First-principles data

At the r2SCAN level, indium incorporated on the silicon sublattice in Be2SnSiP4 in #82 (substitution level 1/5) shows a lattice parameter a of 5.289 Å, a cell parameter along the c axis of 10.60 Å, a doped-site bond distance d_avg, averaged over the 4 nearest neighbours of 2.511 Å and an atomic volume change ΔΩ/Ω0 of 1.650 %. According to r2SCAN+D3(BJ), germanium incorporated on the tellurium sublattice in Sb2Se2Te in #166 (substitution level 1/7) has a lattice parameter a of 4.077 Å, a cell parameter along the c axis of 29.37 Å, a doped-site bond distance d_avg, averaged over the 6 nearest neighbours of 2.878 Å and an atomic volume change ΔΩ/Ω0 of -2.035 %. At the PBEsol level, a (11-20) thin film of V3PO7 (approximately 8 Å thick, indexed in the unit cell of the ordered structure) shows a lattice parameter a of 5.157 Å, a lattice parameter b of 6.482 Å, a mean nearest-neighbour distance of 1.711 Å and a thickness excluding van der Waals radii of 7.066 Å. At the r2SCAN level, Cd6SSe2Te3 in #21 shows a lattice parameter a of 6.317 Å, a lattice parameter b of 18.93 Å and a cell parameter along the c axis of 6.281 Å.